Simulation summary

Within HSE06-D3(BJ)//r2SCAN+rVV10 with a ωB97M-V cluster correction, the reaction O-Sn(NMe2)2(OH)* + H2O → O-Sn(NMe2)(OH)2* + HNMe2 (co-reactant's ligand exchange; following O-H* + Sn(NMe2)4 → O-Sn(NMe2)3* + HNMe2 and then O-Sn(NMe2)3* + H2O → O-Sn(NMe2)2(OH)* + HNMe2; the grafted Sn is bonded to one O of the surface) on α-cristobalite SiO2(101) at a hydroxyl coverage of 4.9 nm⁻² (one OH per silanol Si) (1.63 nm² cell) (remark: r2SCAN+rVV10 missed its lab check on barriers) is found to have an Ea (from the adsorbed state) of 0.44 eV, a ΔETS (vs. separated reactants) of -0.34 eV, a back-reaction barrier from the surface-bound products of 1.05 eV and an overall energy barrier including desorption (largest rise from any state to a subsequent one) of 1.21 eV.
Within r2SCAN+rVV10, the etch step (*Ge)3GeCl + Cl2(g) → (*Ge)2GeCl2 + *GeCl (Cl2 breaking the Ge-Ge back bond) on H/Ge(111) at a coverage of one H on every top-layer Ge atom (1.25 nm² cell) (remark: this method missed its lab check on barriers; a lower path may exist) is found to have an energy barrier from the adsorbed reactants to the transition state of 0.77 eV, a ΔETS vs. isolated reactants of 0.50 eV and an effective barrier (largest energy rise from an earlier to a later state along the pathway) of 0.77 eV.
Within ωB97M-V//r2SCAN+rVV10, the etch step (*N)2(*NH)SiF + HF(g) → (*N)2SiF2···*NH2 (HF adding across the Si-N back bond (to *NH), with a neighbouring group of the surface as the proton's relay) on Si3N4(0001) (β phase) covered by NH2 at 6.0 per nm² and NH at 6.0 per nm² (1.50 nm² cell) (remark: r2SCAN+rVV10 missed its lab check on barriers; a higher saddle may lie on the way; other bonds change too) is found to have an intrinsic activation energy (relative to the adsorbed reactant) of 1.44 eV and a ΔETS (relative to the separated reactants) of 0.78 eV.